DFT results

formula; space group; functional; computed gap between filled and empty levels [eV]
GeSi11Sn2; Cm; r2SCAN; 0.151